Computed values

PtNiSi2 (010) surface (Pmc2_1), film 5.9 angstroms in thickness by DFT-LDA (remark: doubtful: it includes the strain energy of another functional's geometry) -> surface energy 2.39 J/m²
GeTi2SnO8 (R3m) by rigid-ion Morse (force field) -> highest zone-centre vibration of the computed cell 1013 cm⁻¹
Pt3CuAl8 (Cmmm), Pb_Al (next to 4 Pt), substitution level 1/16 by optB88-vdW (remark: doubtful: it includes the strain energy of another functional's geometry) -> substitution energy 2.24 eV
CsCl-type RuSi (110) surface, film 8.2 angstroms in thickness by r2SCAN meta-GGA -> work function 4.92 eV
Al4GeO8 (001) surface (C2/m), film 15.2 angstroms in thickness by HSE06@PBE -> calculated smallest direct gap 3.642 eV
InP by GLLB-SC -> calculated smallest direct gap 1.169 eV [experiment: band gap 1.42 eV (zincblende, direct)]
hexagonal Rb3Sb (P63/mmc), (0001) surface, 22.3 Å film by revPBE+D3(BJ) -> ionization potential 1.97 eV [experiment: Rb3Sb (P63/mmc): ionisation energy 2.2 eV (film, effective photoemission threshold of photocathode)]
SnSe2, 2D sheet by DFT (PBE) -> lattice constant a 3.869 Å, height between the outermost atoms 3.193 Å
KIn4 (I4/mmm), (100) surface, 7.4 Å film by r2SCAN+D3(BJ) -> work function 3.62 eV
TiSe (Pnma), (100) surface, 6.4 Å film by RPBE (remark: doubtful: it includes the strain energy of another functional's geometry) -> surface energy 0.85 J/m²
Sn2GeSiO8 (I-4), neutral V_O (next to 1 Ge), 24-atom host supercell by HSE06@PBE -> calculated widest gap near the Fermi level 1.781 eV, calculated gap between filled and empty levels 1.781 eV
Bi3SbSe3Te3 (Pm), 2D sheet, 2-layer by DFT-LDA -> ionization potential 5.34 eV